First-principles data

[DFT (r2SCAN)] hexagonal Zn2Ni6Fe (P-62m, hexagonal): ε′(633 nm) = -7.7, imaginary part of the relative permittivity at 633 nm = 23
[DFT (r2SCAN)] rhombohedral Rh3Se8 (R-3, rhombohedral): ε′(633 nm) = 15, imaginary part of the relative permittivity at 633 nm = 17
[DFT (r2SCAN)] MoNiGa (Imma): ε′(633 nm) = -0.30, imaginary part of the relative permittivity at 633 nm = 29
[DFT (r2SCAN)] trigonal In2Ag4Mg3 (P-3m1, trigonal): ε′(633 nm) = -6.8, imaginary part of the relative permittivity at 633 nm = 32
[DFT (r2SCAN)] trigonal GaNi6Zr2 (P-3m1, trigonal): ε′(633 nm) = -4.2, imaginary part of the relative permittivity at 633 nm = 26
[DFT (r2SCAN)] hexagonal Mg2SbN (P63/mmc, hexagonal): ε′(633 nm) = 0.56, imaginary part of the relative permittivity at 633 nm = 11
[DFT (r2SCAN)] orthorhombic Fe5Ti (Cmmm, orthorhombic): ε′(633 nm) = 2.4, imaginary part of the relative permittivity at 633 nm = 24
[DFT (r2SCAN)] FeSi-type AlPd: ε′(633 nm) = -3.6, imaginary part of the relative permittivity at 633 nm = 17
[r2SCAN+rVV10] LaY6Te8 (Fm-3m): ε′(633 nm) = 2.7, imaginary part of the relative permittivity at 633 nm = 2.1
[r2SCAN+rVV10] trigonal RhPd2Te6 (P-31m, trigonal): ε′(633 nm) = -9.1, imaginary part of the relative permittivity at 633 nm = 24
[DFT (r2SCAN)] tetragonal RhCo3Mn4 (I4/mmm, tetragonal): ε′(633 nm) = 10, imaginary part of the relative permittivity at 633 nm = 16
[DFT (r2SCAN)] tetragonal Sn3Rh4MgY2 (P-4m2, tetragonal): ε′(633 nm) = -1.2, imaginary part of the relative permittivity at 633 nm = 16